{"compound": "NbTiSi", "space_group": "#139", "method": "DFT-PBEsol", "formation energy from the elements [eV/atom]": -0.68}